| formula | space group | case | theory | remark | result |
|---|---|---|---|---|---|
| KScMo12S26 | P-6 | - | r2SCAN | - | volumetric mass density 3.56 g cm⁻³; ΔE vs. competing phases 63 meV/atom; atomisation energy per atom 4.75 eV atom⁻¹ |
| monoclinic CoRh2S4 | C2/m | (22-1) surface plane, spin polarisation off | r2SCAN+rVV10 | - | surface energy σ 1.27 J m-2 |
| rhombohedral BeB2O4 | R-3 | - | DD-r2SCANH | - | calculated E_gap 11.61 eV |
| VO2(OH)·H2O | Pc | - | r2SCAN+D4 | - | calculated E_gap 1.96 eV |
| orthorhombic Rh2(TeO3)3 | Pnma | - | r2SCAN | - | volume per atom 13.2 Å3/atom |
| monoclinic scandium(III) telluride | C2/c | start: r²SCAN | G₀W₀@r2SCAN | - | minimum direct G0W0 band gap (r2SCAN starting point) 1.97 eV; E_g,dir − E_g (G0W0 on r2SCAN) 0.88 eV |
| Ag9Cu3V4O16 | P1 | (021) surface | r2SCAN | may be polar | surface energy σ 0.48 J m-2 |
| monoclinic Cs2GaAlSe4 | C2 | - | r2SCAN | - | bulk modulus B_0 14 GPa |
| trigonal Ta3Ga2C2 | P-3m1 | - | r2SCAN | - | bulk modulus B_0 196 GPa |
| monoclinic BeCdGe2As4 | Pc | (010) surface plane | r2SCAN | - | surface energy σ 0.63 J m-2 |
| cubic Y3BiS6 | Ia-3 | (332) surface plane | r2SCAN | - | surface energy σ 0.59 J m-2 |
| monoclinic Rb2Ga2O(BO3)2 | P2_1/c | - | G0W0 with spin-orbit coupling | - | calculated E_gap 7.06 eV |